Computed values

Within r2SCAN meta-GGA, a Si dangling bond (backed by three Si) with added OH near the interface of nitrided SiO2 on Si(001) (distance from interface 1 into the Si: 1.4 Å) (remark: one site in one model; shallow levels aren't counted; a lower structure may be missing) is found to have a stable charge across the gap of Si of 0.00 e. a regular Si atom (as a self-trapping site) near the interface of HfO2/SiO2 on Si(001) (0.9 Å into the amorphous SiO2 from interface 3, the second interface of SiO2 with HfO2, at a site bonded to 4 O) was studied in TASK (remark: one site in one model; shallow levels aren't counted), where its stable charge across the gap of Si equals 0.00 e. Within r2SCAN meta-GGA, the H-terminated Si dangling bond (Si2O≡Si-H) near the HfO2/Si(001) interface (0.6 Å deep in Si, interface 2, bottom Si(001)/HfO2 interface) (remark: one site in one model; shallow levels aren't counted; a lower structure may be missing) is found to have a stable charge across the gap of Si of 0.00 e. interstitial hydrogen near the Si3N4/Si(001) heterointerface (1.3 Å from interface 2 in a-Si3N4, bonded to 1 N for q = +1 and to 1 Si for q = -1) was studied in HSE06 hybrid DFT (remark: one site in one model; shallow levels aren't counted), where its stable charge across the gap of Si equals 1 e.